Simulation summary

The (001) surface of triclinic PdGaF7 [P-1] was studied in r2SCAN+rVV10, where its semilocal ionisation potential IP = E_vac − EV equals 10.52 eV and its χ (semilocal DFT) equals 9.11 eV.
The (100) surface of monoclinic aluminum vanadate [C2/m] was studied in r2SCAN+rVV10, where its semilocal ionisation potential IP = E_vac − EV equals 9.73 eV and its χ (semilocal DFT) equals 7.04 eV.